Simulation summary

crystalline InAlP$_{2}$ (P-4m2) with 3.4×10²⁰ cm⁻³ of Sn impurities at 3.12% Al-site occupancy, neutral dopants arranged periodically in an ordered alloy, fixed undoped r2SCAN cell, without spin-orbit interaction
functional: r²SCAN
remark: not checked against measurements; its carriers are neither clearly free nor bound
calculated mean energy of the majority-spin Sn s level in the gap (above the valence band edge): 1.83 eV
calculated bottom of the majority-spin Sn s level in the gap (above the valence band edge): 1.60 eV
calculated top of the majority-spin Sn s level in the gap (above the valence band edge): 1.90 eV
filling of the majority-spin Sn s level in the gap: 86 %
share on Sn of the majority-spin Sn s level in the gap: 29 %